Compound & Symmetry & Case & Method & Calculated lowest direct bandgap [eV] \\
\hline
orthorhombic LuAlO$_3$ & No. 26 & - & DFT (r2SCAN) & 4.904 \\
rhombohedral In$_3$Al$_2$P$_3$As$_2$ & No. 160 & under 1.5 GPa pressure & PBE0 & 2.225 \\